Task: estimate the DFT-HSE06 result for a (1 1 0) slab of BeMgO4Zn2 in I-42m, no. 121 (outermost layer O, subsurface 2 Zn, from the bulk band edges).
Answer: CBM depth below vacuum 3.1 eV

Task: estimate the DFT-HSE06 result for the (201) surface of olivine-type Mg2SiS4 in Pnma (ending in S over half a plane of Mg, MgS and S, from the bulk band edges).
Answer: CBM depth below vacuum 2.9 eV

Q: What does r2SCAN+rVV10 give for a (1 1 -1) slab of As4Si2Sr3 in C2/c, no. 15 (outermost layer SrAs, subsurface Sr, from the bulk band edges)?
A: The CBM depth below vacuum is 1.6 eV.

Task: estimate the DFT-r2SCAN result for the (100) surface of Cd2Si2AsP3 in C2 (ending in half a plane of AsP over CdSi, from the bulk band edges).
Answer: CBM depth below vacuum 4.1 eV

Q: What does DFT-HSE06 give for a (1 0 0) slab of Mg(NO3)2·2H2O in P2_1/c, no. 14 (outermost layer O, subsurface H, from the bulk band edges)?
A: The CBM depth below vacuum is 2.9 eV.

Task: estimate the DFT-HSE06 result for the (111) surface of Cs2PtH6 in Fm-3m (ending in Cs over 3 H, from the bulk band edges).
Answer: CBM depth below vacuum 0.6 eV

Task: estimate the DFT-HSE06 result for a (1 1 0) slab of AlGaTe4Zn in I-4, no. 82 (outermost layer a half layer of GaTe2, subsurface Te, from the bulk band edges).
Answer: CBM depth below vacuum 4.2 eV

Task: estimate the DFT-r2SCAN result for a (01-18) slab of Mg3O4Zn in R-3m, no. 166 (outermost layer Mg3O4Zn, subsurface Mg3O4Zn, from the bulk band edges).
Answer: CBM depth below vacuum 1.1 eV

Q: What does DFT-r2SCAN give for a (1 1 0) slab of CaCu2O4 in I4_1/a, no. 88 (outermost layer a half layer of Ca, subsurface O, from the bulk band edges)?
A: The CBM depth below vacuum is 5.0 eV.

Task: estimate the DFT-HSE06 result for a (1 0 0) slab of Cu2O3Si in Imm2, no. 44 (outermost layer Cu2O3Si, subsurface Cu2O3Si, from the bulk band edges).
Answer: CBM depth below vacuum 4.6 eV

Task: estimate the DFT-HSE06 result for a (0 1 0) slab of Mg2NiO3 in Immm, no. 71 (outermost layer Mg2NiO3, subsurface Mg2NiO3, from the bulk band edges).
Answer: CBM depth below vacuum 0.4 eV

Q: What does DFT-r2SCAN give for a (1 1 0) slab of Al3BrGe3Li4O12 sodalite (outermost layer a half layer of AlGe, subsurface 2 O, from the bulk band edges)?
A: The CBM depth below vacuum is 2.8 eV.

Q: What does DFT-HSE06 give for the (110) surface of Hf3GeO8 in P-43m (ending in HfGeO4 over 2 O, from the bulk band edges)?
A: The CBM depth below vacuum is 1.7 eV.

Q: What does DFT-r2SCAN give for a (1 1 0) slab of CaO2Zn in Pna2_1, no. 33 (outermost layer ZnO, subsurface ZnO, from the bulk band edges)?
A: The CBM depth below vacuum is 4.0 eV.

Task: estimate the DFT-HSE06 result for the (021) surface of YAl7N8 in Cm (ending in Al4N3 over N, from the bulk band edges).
Answer: CBM depth below vacuum 1.9 eV

Q: What does DFT-HSE06 give for a (0 0 1) slab of HgNd2O4 in C2/m, no. 12 (outermost layer O, subsurface Hg, from the bulk band edges) (remark: 4f levels left out)?
A: The CBM depth below vacuum is 3.1 eV.

Task: estimate the DFT-r2SCAN result for a (11-20) slab of CuLaMgP2 in P3m1, no. 156 (outermost layer CuLaMgP2, subsurface CuLaMgP2, from the bulk band edges).
Answer: CBM depth below vacuum 3.0 eV

Q: What does DFT-HSE06 give for the (010) surface of HgBeS2 in Pna21 (ending in S over HgBe, from the bulk band edges)?
A: The CBM depth below vacuum is 4.0 eV.

Q: What does r2SCAN+rVV10 give for a (1 0 -1) slab of Ba2SiTe4 in P2_1/m, no. 11 (outermost layer Ba, subsurface Te, from the bulk band edges)?
A: The CBM depth below vacuum is 2.8 eV.

Q: What does DFT-HSE06 give for the (010) surface of Sr2DyRuO6 in P21/c (ending in O over O and Sr, from the bulk band edges) (remark: 4f levels left out)?
A: The CBM depth below vacuum is 4.2 eV.

Task: estimate the r2SCAN+rVV10 result for a (1 0 0) slab of half-Heusler RhSbTh (outermost layer a half layer of Rh, subsurface ThSb, from the bulk band edges).
Answer: CBM depth below vacuum 3.1 eV

Task: estimate the r2SCAN+rVV10 result for a (1 0 0) slab of AlAs8In7 in F-43m, no. 216 (outermost layer a half layer of In, subsurface 4 As, from the bulk band edges).
Answer: CBM depth below vacuum 4.4 eV

Task: estimate the DFT-HSE06 result for a (0 1 0) slab of wadsleyite (magnesium orthosilicate) in Imma, no. 74 (outermost layer a half layer of Mg, subsurface O, from the bulk band edges).
Answer: CBM depth below vacuum 0.1 eV

Task: estimate the DFT-HSE06 result for the (110) surface of Zn2Si2As3P in C2 (ending in half a plane of Zn over As, from the bulk band edges).
Answer: CBM depth below vacuum 3.8 eV

Task: estimate the DFT-r2SCAN result for a (1 1 1) slab of CuF6Ir in P-1, no. 2 (outermost layer a half layer of F, subsurface 2 F and CuIr, from the bulk band edges).
Answer: CBM depth below vacuum 7.1 eV

Q: What does DFT-HSE06 give for the (100) surface of Ba2MgSeO6 in Fm-3m (ending in MgSeO4 over O, from the bulk band edges)?
A: The CBM depth below vacuum is 4.8 eV.

Q: What does DFT-r2SCAN give for the (01-12) surface of delafossite AgInO2 in R-3m (ending in O over AgIn, from the bulk band edges)?
A: The CBM depth below vacuum is 4.9 eV.

Q: What does r2SCAN+rVV10 give for a (1 1 0) slab of anti-K2NiF4-type OP2Sr4 (outermost layer a half layer of Sr, subsurface Sr2P2O, from the bulk band edges)?
A: The CBM depth below vacuum is 0.7 eV.

Task: estimate the r2SCAN+rVV10 result for the (001) surface of C6H6O4 in P21/m (ending in H over H, C and 2 H, from the bulk band edges).
Answer: CBM depth below vacuum 2.5 eV

Task: estimate the DFT-HSE06 result for a (1 1 0) slab of MgF2 (magnesium fluoride) in Pbcn, no. 60 (outermost layer F, subsurface Mg, from the bulk band edges).
Answer: CBM depth below vacuum 0.6 eV

Task: estimate the r2SCAN+U result for a (0 0 1) slab of CaNiO7P2 in P-1, no. 2 (outermost layer 2 O, subsurface O, from the bulk band edges).
Answer: CBM depth below vacuum 3.4 eV

Q: What does DFT-HSE06 give for a (10-10) slab of KScMo2O8 (potassium scandium molybdate) in P-3m1, no. 164 (outermost layer O (out of MoO2), subsurface MoO (out of MoO2) and 2 O, from the bulk band edges)?
A: The CBM depth below vacuum is 5.0 eV.